Simulation summary

| compound | space group | case | theory | result | experimental value |
|---|---|---|---|---|---|
| tetragonal ordered Cd0.5Zn0.5GeP2 | I-4, no. 82 | gap: G0W0, wavelength: 589, thickness: 500 | an independent-particle absorption spectrum (r²SCAN+rVV10, shifted to G0W0's gap) | theoretical height of the onset of absorption above the band gap 0.14 eV; refractive index at 589 nm 3.72; birefringence at 589 nm 0.074 | - |
| perovskite calcium tin oxide | - | temperature: 300 | HSE06 | lattice thermal conductivity along c at 300 K by the Boltzmann equation in HSE06 6.80 W/(m K) | thermal conductivity = 0.0327 W/(cm K) (ceramic, 318.7 K, sample density 5.08 g/cm3, water absorption 0.57%, longitudinal heat flow) |
| tetragonal In2SnTe | I-42d, no. 122 | - | evGW0 from r²SCAN | least direct gap by evGW0 0.26 eV | - |
| Hg4In5Te | R-3m | - | r²SCAN+rVV10 | volume 27 Å³/atom | - |
| orthorhombic Ac3InS6 | Cmc21, no. 36 | temperature: 300, mass of: S, mass: 202.0 | Boltzmann equation in r²SCAN+rVV10, with S's mass set to 202 | mean lattice thermal conductivity at 300 K by the Boltzmann equation in r2SCAN, with one element's mass changed 1.66 W/(m K); lattice thermal conductivity in its best direction at 300 K by the Boltzmann equation in r2SCAN, with one element's mass changed 1.96 W/(m K); lattice thermal conductivity in its worst direction at 300 K by the Boltzmann equation in r2SCAN, with one element's mass changed 1.41 W/(m K); ratio of the best direction's lattice thermal conductivity to the worst's at 300 K by the Boltzmann equation in r2SCAN, with one element's mass changed 1.39; mean lattice thermal conductivity with one isotope of each element at 300 K by the Boltzmann equation in r2SCAN, with one element's mass changed 1.67 W/(m K); mean width of the phonons, as a share of their frequency, at 300 K by the Boltzmann equation in r2SCAN, with one element's mass changed 1.26 % | - |
| Ag2CdGeSeS3 | Cm | - | r²SCAN+rVV10 | energy of formation -0.4 eV/atom | - |
| monoclinic MgBe2Se3 | Cc, no. 9 | - | a calculation of effective masses (r²SCAN on HSE06's structure, without spin-orbit coupling) | density-of-states mass of the electrons 0.39 mₑ; density-of-states mass of the holes 1.43 mₑ; mean hole mass 0.78 mₑ; electrons' least distance to the next band, among the states near their edge 1.49 eV; electron mass in the lightest direction 0.31 mₑ; electron mass in the heaviest direction 0.57 mₑ | - |
| Ca4Cu3Mn2O4S4 | Ibam | (001) surface | r²SCAN | surface energy 0.7 J/m2 | - |
| tetragonal MnFe3Al4 | P4/mmm, no. 123 | - | r²SCAN | largest atomic moment 2.98 μB; magnetisation 0.06 T; size of the spin polarisation at Fermi level 14 %; lead of parallel spins over the best other order -78 meV per magnetic atom | - |
| trigonal Sc2HCl2 | P-3m1, no. 164 | - | r²SCAN | volume 18 Å³/atom | - |
| triclinic Al2SnO5 | P-1, no. 2 | - | r²SCAN | energy of formation -2.6 eV/atom | - |
| orthorhombic BaCuScTe3 | Cmcm, no. 63 | - | HSE06 | theoretical band gap 0.9 eV | - |